Computed values

Formula & Method & Remark & Result \\
\hline
lone manganese atom on a free-standing one-layer h-BN membrane with a 21.8° pentagon/heptagon tilt grain boundary of the N-N bonded type & RPBE on r2SCAN+rVV10 geometries & not checked against measurements; a trap on the path costs more to leave; from below, a trap on the path costs more to leave & energy barrier for penetration through the sheet from above, measured from the landing site 1.07 eV; through-sheet diffusion barrier from below, starting at the landing site 1.12 eV \\
one Sn atom on substrate-free monolayer 1H-WS₂ with an isolated O_S point defect in the top S sublayer & r2SCAN+rVV10 & not checked against measurements; assumes that the spin changes freely & energy barrier for penetration through the sheet from above, measured from the landing site 6.90 eV; through-sheet diffusion barrier from below, starting at the landing site 6.82 eV \\
one Pd atom on free-standing pristine monolayer 1T-TiS2 & rev-vdW-DF2 on r2SCAN+rVV10 geometries & not checked against measurements & through-sheet diffusion barrier from where the atom lands 2.20 eV \\
one Pb atom on a free-standing trigonal-prismatic (1H) TaS₂ monolayer missing one S atom from its upper face & RPBE on rev-vdW-DF2 geometries & not checked against measurements & energy barrier for penetration through the sheet from above, measured from the landing site 5.90 eV; through-sheet diffusion barrier from below, starting at the landing site 5.42 eV \\
single Y atom on free-standing 1H-MoS₂ monolayer with a double O_S substitution at one S column & HSE06+rVV10 on r2SCAN+rVV10 geometries & not checked against measurements & through-sheet diffusion barrier from where the atom lands 3.53 eV \\
Sr adatom on free-standing graphene with a divacancy & rev-vdW-DF2 on r2SCAN+rVV10 geometries & not checked against measurements; assumes that the spin changes freely & through-sheet diffusion barrier from where the atom lands 4.62 eV \\
one Zn atom on free-standing monolayer graphene with three missing atoms forming a trivacancy & r2SCAN+rVV10 & not checked against measurements; the atom falls into the opening, which then holds it; leaving the opening costs more & through-sheet diffusion barrier from where the atom lands 0.00 eV \\
one Ni atom on substrate-free monolayer 1H-MoS₂ with one vacant Mo site & r2SCAN+rVV10 & not checked against measurements; leaving the opening costs more & through-sheet diffusion barrier from where the atom lands 0.14 eV \\
one Pd atom on free-standing monolayer 1T-HfSe2 with one Se vacancy in the upper face & r2SCAN+rVV10 & not checked against measurements & energy barrier for penetration through the sheet from above, measured from the landing site 1.99 eV; through-sheet diffusion barrier from below, starting at the landing site 0.58 eV \\
one In atom on a free-standing octahedral (1T) ZrS₂ monolayer missing one S atom from the upper face and a nearest S atom from the lower face & rev-vdW-DF2 on r2SCAN+rVV10 geometries & not checked against measurements; the empty opening is metastable; assumes that the spin changes freely & through-sheet diffusion barrier from where the atom lands 1.35 eV \\
Ti adatom on freestanding perfect graphene, biaxially stretched by 6% & RPBE on r2SCAN+rVV10 geometries & not checked against measurements & through-sheet diffusion barrier from where the atom lands 4.56 eV \\
lone antimony atom on a free-standing one-layer h-BN membrane with a 21.8° pentagon/heptagon tilt grain boundary of the N-N bonded type & HSE06+rVV10 on r2SCAN+rVV10 geometries & not checked against measurements & energy barrier for penetration through the sheet from above, measured from the landing site 4.21 eV; through-sheet diffusion barrier from below, starting at the landing site 4.22 eV \\
one Pt atom on free-standing monolayer 1H-MoSe2 with two neighbouring empty Se columns & rev-vdW-DF2 on r2SCAN+rVV10 geometries & not checked against measurements; leaving the opening costs more & through-sheet diffusion barrier from where the atom lands 0.14 eV \\
Sb adatom on free-standing graphene with a divacancy & RPBE on r2SCAN+rVV10 geometries & not checked against measurements; leaving the opening costs more & through-sheet diffusion barrier from where the atom lands 1.18 eV \\
Ru adatom on free-standing graphene with a divacancy & HSE06+rVV10 on r2SCAN+rVV10 geometries & not checked against measurements; leaving the opening costs more & through-sheet diffusion barrier from where the atom lands 1.36 eV \\
lone Cu atom on free-standing graphene with a single C vacancy, strained by +2% biaxially & r2SCAN+rVV10 & not checked against measurements; assumes that the spin changes freely; leaving the opening costs more & through-sheet diffusion barrier from where the atom lands 1.11 eV \\